DFT results

rhombohedral AlSiS (space group R-3m, rhombohedral) was studied in r²SCAN+rVV10 shifted to the HSE06 gap, where its calculated E_onset − Eg equals 1.31 eV, its optical absorption edge at 10 μm⁻¹ (direct transitions only) equals 3.33 eV, its direct-transition absorption coefficient α(589 nm) equals 0.00 per μm and its ideal solar cell efficiency for a 0.5 μm thick absorber with direct absorption only equals 3.7 %. hexagonal Al3RhRu2Sc3 (space group P-62m, hexagonal) was studied in r2SCAN, where its ε2^inter(0.5 eV) equals 84, its ε2^inter(0.75 eV) equals 64, its ε2^inter(1 eV) equals 62, its ε2^inter(1.25 eV) equals 41, its ε2^inter(1.5 eV) equals 22 and its ε2^inter(2 eV) equals 30. Within r2SCAN, CaCuZn2 (space group R3m) is found to have a principal component of the electric field gradient at the calcium site of -2.42 ×10²¹ V/m², a Ca-site field-gradient asymmetry parameter of 0.00, a size of the Ca NMR quadrupolar coupling CQ of 2.39 MHz, a highest zero-field quadrupole resonance frequency of the Ca nuclei of 0.511 MHz, a principal component of the electric field gradient at the copper site of 6.07 ×10²¹ V/m² and a Cu-site field-gradient asymmetry parameter of 0.00. Within r2SCAN, tetragonal WSnCu6S8 (space group P-4m2, tetragonal) is found to have a CIELAB lightness of 67, a CIE a* of -2, a CIELAB yellow-blue coordinate b* of -2 and a C* of 3. tetragonal Zn2AuCa3 (space group P4/mmm, tetragonal) was studied in r2SCAN, where its calculated energy gap equals 0.0 eV. Within r2SCAN, monoclinic Np2YLi3Se6 (space group C2/m, monoclinic) is found to have an electron m* (∥ a) of 0.32 m_e, a me*[010] of 0.32 m_e and an effective mass of electrons along the ab-plane normal of 0.58 m_e. orthorhombic AlZn2Y (space group Cmcm, orthorhombic) was studied in r2SCAN, where its average partial charge on yttrium by Bader partitioning equals 1.63 e, its average partial charge on zinc by Bader partitioning equals -1.07 e and its average partial charge on aluminum by Bader partitioning equals 0.52 e. Within r2SCAN, trigonal Cu2AcYGe2 (space group P-3m1, trigonal) is found to have a 4d orbital population per Y atom (occupied states) of 2.0, an occupied Y 4d band centre relative to EF of -2.80 eV, a 6d orbital population per Ac atom (occupied states) of 2.1, an occupied Ac 6d band centre relative to EF of -2.93 eV, a 5f orbital population per Ac atom (occupied states) of 0.4 and an occupied Ac 5f band centre relative to EF of -3.00 eV. Within r²SCAN+rVV10, monoclinic UCu2I8 (space group C2/m, monoclinic) is found to have a nearest-neighbour bond length d(Cu–I) of 2.54 angstrom and a nearest-neighbour bond length d(U–I) of 2.99 angstrom. CrTiSbO6 (space group P42nm) was studied in r²SCAN+U, where its mean local plus induced spin moment per Cr atom equals 3 Bohr magnetons. Within r2SCAN, tetragonal AuPt3Ba2Ge4 (space group P-4m2, tetragonal) is found to have a g(EF) of 0.49 per eV per atom. monoclinic VTaO4 (space group C2/m, monoclinic) was studied in GW (G₀W₀@r²SCAN), where its calculated energy gap equals 2.2 eV.